First-principles data

Sr2Pt4AgBi3 (space group P-4m2) / PET-MAD-S 1.6 (machine-learned potential) (remark: doubtful: it relaxed to a cell whose proportions differ from the given one's by over 8%) / lowest optical phonon at the zone centre (negative if imaginary): -53.40 cm⁻¹
rhombohedral strontium zinc oxide (space group R-3m) / rigid-ion Morse (force field) (remark: doubtful: it relaxed to a cell whose proportions differ from the given one's by over 8%) / lowest optical phonon at the zone centre (negative if imaginary): -81.84 cm⁻¹
tetragonal Ta5W4Co (space group P4/mmm) / PET-OMat-S (machine-learned potential) / lowest optical phonon at the zone centre (negative if imaginary): 37.30 cm⁻¹
Ni2AuAgSb4 (space group P2/m) / DFT-PBEsol / lowest optical phonon at the zone centre (negative if imaginary): 51.44 cm⁻¹
orthorhombic NiPtSn8 (space group C222) / SevenNet-0 (machine-learned potential) / lowest optical phonon at the zone centre (negative if imaginary): 35.54 cm⁻¹
tetragonal Ca3W2N6 (space group I4/mmm) / PET-OMat-S (machine-learned potential) / lowest optical phonon at the zone centre (negative if imaginary): -100.4 cm⁻¹
tetragonal Fe4Ir (space group I4/m) / PET-OMat-S (machine-learned potential) / lowest optical phonon at the zone centre (negative if imaginary): 148.0 cm⁻¹
tetragonal carbon disulphide (space group P42/mnm), pressurized to 2 GPa / HSE06+D3 / lowest optical phonon at the zone centre (negative if imaginary): 63.60 cm⁻¹
tetragonal Na2SnCl4I2 (space group I4/mmm) / MACE-MPA-0 (machine-learned potential) / lowest optical phonon at the zone centre (negative if imaginary): -91.69 cm⁻¹
Au3Cu7 (space group C2/m) / DFT-PBEsol / lowest optical phonon at the zone centre (negative if imaginary): 67.20 cm⁻¹
trigonal V5Mo4 (space group P-3m1) / DFT-PBEsol / lowest optical phonon at the zone centre (negative if imaginary): 142.3 cm⁻¹
tetragonal MoNi2Ga (space group P4/mmm) / PET-OMat-S (machine-learned potential) / lowest optical phonon at the zone centre (negative if imaginary): 132.3 cm⁻¹
tetragonal HfTa2N (space group P4/nmm) / hybrid DFT (HSE06) / lowest optical phonon at the zone centre (negative if imaginary): 75.70 cm⁻¹
tetragonal Ag4Ge (space group P4/nbm) / PET-OMAD-S (machine-learned potential) / lowest optical phonon at the zone centre (negative if imaginary): -59.28 cm⁻¹
tetragonal SrAu2In2 (space group P4/nmm) / DFT-PBEsol / lowest optical phonon at the zone centre (negative if imaginary): -30.25 cm⁻¹
tetragonal Hg2PbSiAs4 (space group I-42m) / PET-OMat-S (machine-learned potential) / lowest optical phonon at the zone centre (negative if imaginary): 18.95 cm⁻¹
cubic dinickel silicide (space group Fm-3m), at the lattice parameters of Pd2Si / optB86b-vdW / lowest optical phonon at the zone centre (negative if imaginary): 137.8 cm⁻¹
Sc2GeTe4 (space group Fd-3m) / DFT-PBEsol / lowest optical phonon at the zone centre (negative if imaginary): 38.45 cm⁻¹
Pb4Ga4GeS12 (space group P-421c) / hybrid DFT (HSE06) / lowest optical phonon at the zone centre (negative if imaginary): 27.30 cm⁻¹
tetragonal TaSi5C6 (space group P-4m2) / DFT-PBEsol / lowest optical phonon at the zone centre (negative if imaginary): 103.2 cm⁻¹
monoclinic sodium tin trichloride (space group Cm) / MACE-MPA-0 (machine-learned potential) / lowest optical phonon at the zone centre (negative if imaginary): 39.73 cm⁻¹
cubic Co3CuO (space group Pm-3m) / DFT (r2SCAN) / lowest optical phonon at the zone centre (negative if imaginary): 132.0 cm⁻¹
tetragonal BaPt2P (space group I41/amd) / hybrid DFT (HSE06) / lowest optical phonon at the zone centre (negative if imaginary): 24.11 cm⁻¹
trigonal Hf6C (space group P-31m) / PET-OMAD-S (machine-learned potential) / lowest optical phonon at the zone centre (negative if imaginary): 88.26 cm⁻¹